HISS run on C adatom sitting over a second-layer C, with a dangling bond and three Si back-bonds, near the nitrided SiO2 interface on polar 4H-SiC faces, 0.5 Å into the amorphous SiO2 from interface 1, the Si face, (0001), of 4H-SiC against nitrided SiO2, total charge +1, reaction: C-H → bare C + H in a nearby bond (remark: one path at one site in one model; a route with other bond changes is lower; the bonds that change differ from those named; an end point may not be fully relaxed; more than one step, with one saddle converged; the same calculation in HSE06 missed its lab check) finished: energy of the transition state relative to the neutral passivated site alone and a hole at the valence edge of 4H-SiC = 2.58 eV